Task: estimate the r2SCAN+rVV10 with PBEsol's Born charges and ε∞ result for (Zn, F) co-doped rutile TiO₂ with 1 Zn replacing Ti and 2 F replacing O in 8 formula units (lowest arrangement found, stress-free, space group C2/m, the ideal rutile cell's axes a ≤ b, single domain at 0 K and fixed strain) (remark: this method missed its lab check; undoped rutile TiO2 comes out much too soft).
Answer: effective k value along b over ±1 MV/cm 95.9, P_ind along b at 1 MV/cm 8.41 μC/cm² and energy storage density at 1 MV/cm along b 3.87 J/cm³

Q: What does PBEsol give for the perovskite phase of CaZrO₃ (monodomain Pnma phase, (001) film biaxially strained by 0%, pseudocubic setting with a ≤ b, fixed-strain response at 0 K) (remark: not checked against measurements)?
A: The out-of-plane differential permittivity averaged over fields from −1 to +1 MV/cm is 31.4, the induced polarization along the film normal at E = 1 MV/cm is 2.69 μC/cm² and the stored energy density at an out-of-plane field of 1 MV/cm is 1.34 J/cm³.

Q: What does LDA give for CaTiO₃ (perovskite, 8 f.u.) with 1 Sc-for-Ti and 1 Nb-for-Ti substitutions (minimum-energy configuration among those sampled, fully optimized, P1 symmetry, a ≤ b ≤ c in pseudocubic notation, monodomain, clamped-cell response at 0 K) (remark: the same calculation in r2SCAN+rVV10 missed its lab check; the cell is polar, so this may be a frozen ferroelectric's response; r2SCAN+rVV10 overestimates undoped CaTiO3's permittivity)?
A: The effective k value along a over ±1 MV/cm is 123, the change in a-axis polarization from 0 to 1 MV/cm for the field polarity with the smaller response is 9.51 μC/cm², the energy storage density at 1 MV/cm along the a axis, in the stiffer sense is 4.24 J/cm³, the polarization change ΔP along a under 1 MV/cm applied in the dielectrically softer sense is 12.05 μC/cm² and the ESD at 1 MV/cm along a (softer bias polarity) is 4.59 J/cm³.

Q: What does LDA give for RP-structured Sr₅Ti₄O₁₃ ((001) film at 0% biaxial strain, space group Ccce, the ideal Ruddlesden-Popper cell's axes a ≤ b, single domain at 0 K and fixed strain) (remark: the same calculation in r2SCAN+rVV10 missed its lab check; functionals disagree on whether it's polar)?
A: The out-of-plane differential permittivity averaged over fields from −1 to +1 MV/cm is 44.1, the induced polarization along the film normal at E = 1 MV/cm is 3.82 μC/cm² and the stored energy density at an out-of-plane field of 1 MV/cm is 1.90 J/cm³.

Task: estimate the LDA result for TiO₂ (rutile) ((101) film strained 50% of the way to the lattice of MoO2, space group P1, the ideal rutile cell's axes, single domain at 0 K and fixed strain) (remark: the same calculation in r2SCAN+rVV10 missed its lab check; its symmetry isn't settled; undoped rutile TiO2 comes out much too soft).
Answer: out-of-plane differential permittivity averaged over fields from −1 to +1 MV/cm 321, out-of-plane induced polarization at 1 MV/cm (stiffer sense) 28.14 μC/cm² and energy-storage density W at 1 MV/cm normal to the film in the stiffer sense 10.91 J/cm³

Q: What does PBEsol give for anatase-type TiO₂ ((100) film at +2% biaxial strain, space group Imma, the ideal anatase cell's axes, single domain at 0 K and fixed strain) (remark: the same calculation in r2SCAN+rVV10 missed its lab check)?
A: The out-of-plane differential permittivity averaged over fields from −1 to +1 MV/cm is 51.6, the induced polarization along the film normal at E = 1 MV/cm is 4.48 μC/cm² and the stored energy density at an out-of-plane field of 1 MV/cm is 2.23 J/cm³.

Q: What does LDA give for perovskite CdSnO3 (stress-free, space group Pnma, pseudocubic axes a ≤ b ≤ c, single domain at 0 K and fixed strain) (remark: not checked against measurements)?
A: The dielectric constant along c between fields of ±1 MV/cm is 93.4, the field-induced polarization at 1 MV/cm along the c axis is 8.18 μC/cm² and the volumetric capacitive energy density at 1 MV cm⁻¹ along c is 3.61 J/cm³.

Q: What does PBEsol give for Zn-doped, O-deficient anatase TiO₂ (1 Zn_Ti + 1 V_O in 16 f.u.) (lowest arrangement found, stress-free, space group Pm, the ideal anatase cell's axes a ≤ b, single domain at 0 K and fixed strain) (remark: the same calculation in r2SCAN+rVV10 missed its lab check; the cell is polar, so this may be a frozen ferroelectric's response)?
A: The effective k value along b over ±1 MV/cm is 63.0, the induced polarization along b at 1 MV/cm (stiffer sense) is 5.39 μC/cm², the Wst (1 MV/cm, E ∥ b, stiffer sense) is 2.62 J/cm³, the induced polarization ΔP at E = 1 MV/cm in the more polarizable sense of b is 5.58 μC/cm² and the energy storage density at 1 MV/cm along b, in the softer direction is 2.74 J/cm³.

Q: What does r2SCAN+rVV10 with PBEsol's Born charges and ε∞ give for rutile TiO2 with 1 Al for Ti and 1 F for O in 8 formula units (lowest arrangement found, (001) film at -2% biaxial strain, space group Cm, the ideal rutile cell's axes a ≤ b, single domain at 0 K and fixed strain) (remark: this method missed its lab check; undoped rutile TiO2 comes out much too soft)?
A: The out-of-plane differential permittivity averaged over fields from −1 to +1 MV/cm is 95.0, the out-of-plane induced polarization at 1 MV/cm (stiffer sense) is 8.04 μC/cm² and the energy-storage density W at 1 MV/cm normal to the film in the stiffer sense is 3.92 J/cm³.

Task: estimate the LDA result for TiO₂ (rutile) ((110) film clamped to the lattice of RhO2, space group Cmm2, the ideal rutile cell's axes a ≤ b, single domain at 0 K and fixed strain) (remark: the same calculation in r2SCAN+rVV10 missed its lab check; the cell is polar, so this may be a frozen ferroelectric's response; undoped rutile TiO2 comes out much too soft).
Answer: out-of-plane differential permittivity averaged over fields from −1 to +1 MV/cm 222, induced polarization along the film normal at E = 1 MV/cm 19.58 μC/cm² and stored energy density at an out-of-plane field of 1 MV/cm 9.97 J/cm³

Task: estimate the r2SCAN+rVV10 with PBEsol's Born charges and ε∞ result for a perovskite superlattice with SrTiO₃ and BaZrO₃ layered parallel to the (110) plane (1 and 1 cation planes in turn, stress-free, space group Fmm2, pseudocubic axes a ≤ b, single domain at 0 K and fixed strain) (remark: this method missed its lab check; the cell is polar, so this may be a frozen ferroelectric's response; omits the quantum motion that keeps real SrTiO3 non-polar).
Answer: out-of-plane εr between E = ±1 MV/cm 59.1, out-of-plane ΔP at E = 1 MV/cm 5.15 μC/cm² and energy stored per unit volume at 1 MV/cm along the layer normal 2.55 J/cm³

Task: estimate the r2SCAN+rVV10 with PBEsol's Born charges and ε∞ result for the perovskite phase of SrTiO₃ ((110) film coherently strained to SrMoO₃, space group P1, pseudocubic axes a ≤ b, single domain, 0 K, constant strain) (remark: this method missed its lab check; seems to include a switch that may be irreversible; the cell is polar, so this may be a frozen ferroelectric's response; its symmetry isn't settled; omits the quantum motion that keeps real SrTiO3 non-polar).
Answer: out-of-plane differential permittivity averaged over fields from −1 to +1 MV/cm 257, out-of-plane induced polarization at 1 MV/cm (stiffer sense) 22.01 μC/cm² and energy-storage density W at 1 MV/cm normal to the film in the stiffer sense 6.07 J/cm³

Q: What does LDA give for anatase TiO₂:In,F (2 In replacing Ti, 2 F replacing O, 8-formula-unit cell) (space group P4̄21m, lowest-energy configuration sampled, fully relaxed at zero pressure, a ≤ b in the parent anatase frame, single domain, strain held fixed, 0 K) (remark: the same calculation in r2SCAN+rVV10 missed its lab check)?
A: The effective k value along b over ±1 MV/cm is 40.3, the P_ind along b at 1 MV/cm is 3.48 μC/cm² and the energy storage density at 1 MV/cm along b is 1.73 J/cm³.

Q: What does LDA give for SrTiO₃ (perovskite, 8 f.u.) with 1 La-for-Sr and 1 Li-for-Sr substitutions (lowest arrangement found, stress-free, space group Amm2, pseudocubic axes a ≤ b ≤ c, single domain at 0 K and fixed strain) (remark: the same calculation in r2SCAN+rVV10 missed its lab check; the cell is polar, so this may be a frozen ferroelectric's response; omits the quantum motion that keeps real SrTiO3 non-polar)?
A: The effective k value along a over ±1 MV/cm is 114, the ΔPa at E = 1 MV/cm is 10.02 μC/cm² and the Wst (1 MV/cm, E ∥ a) is 4.77 J/cm³.

Q: What does PBEsol give for perovskite LaLuO3 ((001) film at -1% biaxial strain, space group P21/m, pseudocubic axes a ≤ b, single domain at 0 K and fixed strain) (remark: not checked against measurements)?
A: The out-of-plane differential permittivity averaged over fields from −1 to +1 MV/cm is 30.4, the induced polarization along the film normal at E = 1 MV/cm is 2.60 μC/cm² and the stored energy density at an out-of-plane field of 1 MV/cm is 1.31 J/cm³.

Q: What does PBEsol give for SrHfO₃ (perovskite, 8 f.u.) with 1 Mg-for-Hf and 2 Nb-for-Hf substitutions (lowest arrangement found, stress-free, space group P-1, pseudocubic axes a ≤ b ≤ c, single domain at 0 K and fixed strain) (remark: not checked against measurements)?
A: The effective k value along a over ±1 MV/cm is 40.3, the ΔPa at E = 1 MV/cm is 3.48 μC/cm² and the Wst (1 MV/cm, E ∥ a) is 1.73 J/cm³.

Q: What does LDA give for perovskite-phase SrTiO₃ with Na occupying 1 of the Sr sites and F occupying 1 of the O sites in 8 formula units (most stable configuration found, fully relaxed cell, monoclinic Cm, pseudocubic a ≤ b ≤ c, monodomain, constant strain, T = 0 K) (remark: the same calculation in r2SCAN+rVV10 missed its lab check; seems to include a switch that may be irreversible; the cell is polar, so this may be a frozen ferroelectric's response; omits the quantum motion that keeps real SrTiO3 non-polar)?
A: The effective k value along a over ±1 MV/cm is 168, the change in a-axis polarization from 0 to 1 MV/cm for the field polarity with the smaller response is 12.80 μC/cm², the energy storage density at 1 MV/cm along the a axis, in the stiffer sense is 4.49 J/cm³, the polarization change ΔP along a under 1 MV/cm applied in the dielectrically softer sense is 16.69 μC/cm² and the ESD at 1 MV/cm along a (softer bias polarity) is 4.86 J/cm³.

Task: estimate the LDA result for perovskite SrTiO₃:Hf (5 Hf_Ti per 8 f.u.) (one special quasirandom structure, stress-free geometry, space group P1, pseudocubic a ≤ b ≤ c, mechanically clamped single domain at 0 K) (remark: not checked against measurements; the cell is polar, so this may be a frozen ferroelectric's response; omits the quantum motion that keeps real SrTiO3 non-polar).
Answer: dielectric constant along c between fields of ±1 MV/cm 50.3, induced polarization at 1 MV/cm in the stiffer direction along the c axis 4.34 μC/cm², volumetric energy density stored at a c-axis bias of 1 MV/cm of the stiffer polarity 2.15 J/cm³, dielectric polarization induced by a c-axis bias of 1 MV/cm of the softer polarity 4.39 μC/cm² and energy storage density at 1 MV/cm in the softer direction along the c axis 2.19 J/cm³

Q: What does PBEsol give for a rock-salt MgO supercell with 4 of its 16 Mg atoms replaced by Be (one quasi-random cell, (001) film at 0% biaxial strain, space group P1, pseudocubic axes a ≤ b, single domain at 0 K and fixed strain) (remark: not checked against measurements; r2SCAN+rVV10 misses the rise in permittivity seen in real (Be,Mg)O films)?
A: The out-of-plane differential permittivity averaged over fields from −1 to +1 MV/cm is 10.6, the induced polarization along the film normal at E = 1 MV/cm is 0.85 μC/cm² and the stored energy density at an out-of-plane field of 1 MV/cm is 0.42 J/cm³.

Q: What does r2SCAN+rVV10 with PBEsol's Born charges and ε∞ give for rutile-structured TiO₂ with 2 aluminum substituted for titanium and 1 missing oxygen atom per 8 formula units (lowest-energy arrangement considered, 0% biaxial epitaxial strain, (001) film, space group Cm, ideal rutile axes ordered a ≤ b, single-domain state at 0 K with strain held fixed) (remark: this method missed its lab check; undoped rutile TiO2 comes out much too soft)?
A: The out-of-plane differential permittivity averaged over fields from −1 to +1 MV/cm is 66.1, the out-of-plane induced polarization at 1 MV/cm (stiffer sense) is 5.52 μC/cm² and the energy-storage density W at 1 MV/cm normal to the film in the stiffer sense is 2.66 J/cm³.

Task: estimate the PBEsol result for rutile TiO2 with 1 Hf for Ti in 8 formula units ((001) film at 0% biaxial strain, space group C2/m, the ideal rutile cell's axes a ≤ b, single domain at 0 K and fixed strain) (remark: the same calculation in r2SCAN+rVV10 missed its lab check; undoped rutile TiO2 comes out much too soft).
Answer: out-of-plane differential permittivity averaged over fields from −1 to +1 MV/cm 251, induced polarization along the film normal at E = 1 MV/cm 22.10 μC/cm² and stored energy density at an out-of-plane field of 1 MV/cm 9.90 J/cm³

Q: What does LDA give for RP-structured Ca₃Hf₂O₇ ((001) film at +2% biaxial strain, space group Cmc21, the ideal Ruddlesden-Popper cell's axes a ≤ b, single domain at 0 K and fixed strain) (remark: not checked against measurements)?
A: The out-of-plane differential permittivity averaged over fields from −1 to +1 MV/cm is 18.4, the induced polarization along the film normal at E = 1 MV/cm is 1.54 μC/cm² and the stored energy density at an out-of-plane field of 1 MV/cm is 0.77 J/cm³.

Task: estimate the r2SCAN+rVV10 with PBEsol's Born charges and ε∞ result for perovskite SrHfO3 ((001) film at +1% biaxial strain, space group Pnma, pseudocubic axes a ≤ b, single domain at 0 K and fixed strain) (remark: not checked against measurements).
Answer: out-of-plane differential permittivity averaged over fields from −1 to +1 MV/cm 26.7, induced polarization along the film normal at E = 1 MV/cm 2.28 μC/cm² and stored energy density at an out-of-plane field of 1 MV/cm 1.14 J/cm³

Task: estimate the LDA result for perovskite BaSnO3 ((111) film at -2% biaxial strain, space group C2/c, pseudocubic axes a ≤ b ≤ c, single domain at 0 K and fixed strain) (remark: not checked against measurements; its symmetry isn't settled).
Answer: out-of-plane differential permittivity averaged over fields from −1 to +1 MV/cm 19.5, induced polarization along the film normal at E = 1 MV/cm 1.64 μC/cm² and stored energy density at an out-of-plane field of 1 MV/cm 0.82 J/cm³

Q: What does r2SCAN+rVV10 with PBEsol's Born charges and ε∞ give for rutile-structured TiO₂ with 2 yttrium substituted for titanium and 1 missing oxygen atom per 8 formula units (min-energy config. found, (001) film, -2% biaxial strain, SG Imm2, ideal rutile axes, a ≤ b, monodomain, 0 K, const. strain) (remark: this method missed its lab check; undoped rutile TiO2 comes out much too soft)?
A: The out-of-plane differential permittivity averaged over fields from −1 to +1 MV/cm is 55.2, the induced polarization along the film normal at E = 1 MV/cm is 4.80 μC/cm² and the stored energy density at an out-of-plane field of 1 MV/cm is 2.39 J/cm³.

Task: estimate the LDA result for anatase TiO2 with 1 In for Ti and 1 Ta for Ti in 8 formula units (lowest arrangement found, stress-free, space group P-42m, the ideal anatase cell's axes a ≤ b, single domain at 0 K and fixed strain) (remark: the same calculation in r2SCAN+rVV10 missed its lab check; functionals disagree on whether it's polar; its symmetry isn't settled).
Answer: effective k value along b over ±1 MV/cm 71.5, P_ind along b at 1 MV/cm 6.24 μC/cm² and energy storage density at 1 MV/cm along b 2.85 J/cm³

Q: What does PBEsol give for (Ca, F) co-doped rutile TiO₂ with 1 Ca replacing Ti and 2 F replacing O in 16 formula units (minimum-energy configuration among those tried, relaxed to σ = 0, SG P1, ideal rutile axes a ≤ b, one domain, 0 K, constant strain) (remark: the same calculation in r2SCAN+rVV10 missed its lab check; the rutile cell can't hold a distortion that may lower it; undoped rutile TiO2 comes out much too soft)?
A: The dielectric constant along c between fields of ±1 MV/cm is 320, the induced polarization at 1 MV/cm in the stiffer direction along the c axis is 25.76 μC/cm², the volumetric energy density stored at a c-axis bias of 1 MV/cm of the stiffer polarity is 10.32 J/cm³, the dielectric polarization induced by a c-axis bias of 1 MV/cm of the softer polarity is 30.79 μC/cm² and the energy storage density at 1 MV/cm in the softer direction along the c axis is 13.27 J/cm³.

Task: estimate the LDA result for perovskite SrTiO₃:Ca (4 Ca_Sr per 8 f.u.) (one quasi-random cell, (001) film clamped to the lattice of SrVO3, space group Pm, pseudocubic axes a ≤ b, single domain at 0 K and fixed strain) (remark: the same calculation in r2SCAN+rVV10 missed its lab check; the perovskite cell's tilts and polarity may come from its cation order; for one orientation of the dopants; seems to include a switch that may be irreversible; the cell is polar, so this may be a frozen ferroelectric's response; omits the quantum motion that keeps real SrTiO3 non-polar).
Answer: out-of-plane differential permittivity averaged over fields from −1 to +1 MV/cm 326, out-of-plane induced polarization at 1 MV/cm (stiffer sense) 5.10 μC/cm² and energy-storage density W at 1 MV/cm normal to the film in the stiffer sense 2.40 J/cm³

Q: What does r2SCAN+rVV10 with PBEsol's Born charges and ε∞ give for rutile-structured TiO₂ with 2 indium substituted for titanium and 1 missing oxygen atom per 8 formula units (energetically preferred among the configurations studied, no residual stress, space group No. 44 (Imm2), a ≤ b (ideal rutile host axes), monodomain at 0 K with strain held fixed) (remark: this method missed its lab check; undoped rutile TiO2 comes out much too soft)?
A: The effective k value along b over ±1 MV/cm is 34.5, the induced polarization along b at 1 MV/cm (stiffer sense) is 2.94 μC/cm², the Wst (1 MV/cm, E ∥ b, stiffer sense) is 1.47 J/cm³, the induced polarization ΔP at E = 1 MV/cm in the more polarizable sense of b is 2.99 μC/cm² and the energy storage density at 1 MV/cm along b, in the softer direction is 1.49 J/cm³.

Task: estimate the LDA result for rutile-structured TiO₂ with 2 scandium substituted for titanium and 1 missing oxygen atom per 8 formula units (min-energy config. found, (001) film, +2% biaxial strain, SG Imm2, ideal rutile axes, a ≤ b, monodomain, 0 K, const. strain) (remark: the same calculation in r2SCAN+rVV10 missed its lab check; undoped rutile TiO2 comes out much too soft).
Answer: out-of-plane differential permittivity averaged over fields from −1 to +1 MV/cm 37.7, induced polarization along the film normal at E = 1 MV/cm 3.25 μC/cm² and stored energy density at an out-of-plane field of 1 MV/cm 1.63 J/cm³

Task: estimate the r2SCAN+rVV10 with PBEsol's Born charges and ε∞ result for TiO₂ (rutile) ((001) film strained 25% of the way to the lattice of SnO2, space group I212121, the ideal rutile cell's axes a ≤ b, single domain at 0 K and fixed strain) (remark: this method missed its lab check; its symmetry isn't settled; undoped rutile TiO2 comes out much too soft).
Answer: out-of-plane differential permittivity averaged over fields from −1 to +1 MV/cm 357, induced polarization along the film normal at E = 1 MV/cm 31.50 μC/cm² and stored energy density at an out-of-plane field of 1 MV/cm 12.74 J/cm³

Task: estimate the LDA result for rutile TiO2 with 2 Al for Ti and 1 O vacancy in 16 formula units (lowest arrangement found, (101) film at -2% biaxial strain, space group P1, the ideal rutile cell's axes, single domain at 0 K and fixed strain) (remark: the same calculation in r2SCAN+rVV10 missed its lab check; the rutile cell can't hold a distortion that may lower it; for one orientation of the dopants; the cell is polar, so this may be a frozen ferroelectric's response; undoped rutile TiO2 comes out much too soft).
Answer: out-of-plane differential permittivity averaged over fields from −1 to +1 MV/cm 156, out-of-plane induced polarization at 1 MV/cm (stiffer sense) 13.19 μC/cm² and energy-storage density W at 1 MV/cm normal to the film in the stiffer sense 5.82 J/cm³